Computed values

## CaPd2P2 (No. 139), (100)-oriented surface, film 4.1 angstroms in thickness
PET-OMat-S (machine-learned potential) results
surface energy: 0.84 J/m2

## zinc-blende BeS (F-43m)
PET-MAD-S 1.6+D3(BJ) (machine-learned potential) results
volume: 14.2 Å³/atom

## FeSe (No. 129)
LDA results
remark: doubtful
density of states within about 0.2 eV of the Fermi level: 0.732 states/eV per atom
mean Fermi velocity: 2.523 10⁵ m/s

## Ba2SrCa15 (No. 12)
GGA-PBE results
volume: 44.9 Å³/atom

## BeVMn (No. 40)
MACE-MPA-0 (machine-learned potential) results
energy of formation: -0.19 eV/atom

## CrSn2 (No. 181)
GGA-PBEsol results
energy of formation: 0.33 eV/atom

## HfWO4 (No. 123)
LDA results
remark: doubtful: it includes the strain energy of another functional's geometry
energy of formation: -2.89 eV/atom

## Mg5ZnO6 (No. 65), neutral Mg monovacancy (V_Mg) (site 3 of 3), 24-atom simulation cell
GGA-PBEsol results
mean outward shift of the defect site's first shell of neighbours: 0.111 Å
largest shift of a host atom: 0.139 Å

## ordered KI0.75Cl0.25 (No. 221), neutral K monovacancy (V_K) (next to 2 Cl and 4 I), 32-atom supercell, referenced to the pure elements
GGA-PBE results
remark: doubtful
defect formation energy: 4.23 eV

## rock-salt PbTe (Fm-3m)
GW (G0W0@PBE) results
calculated band gap: 1.08 eV
experiment: band gap 0.3 eV (298 K)

## Mg2AsI (P3m1), (11-20) surface, 8.2 Å film
SCAN results
calculated band gap: 1.70 eV

## CuPt-ordered In0.5Ga0.5P (No. 160), (11-20)-oriented surface, film 4.0 angstroms in thickness
PBEsol+D3(BJ) results
electron affinity: 3.74 eV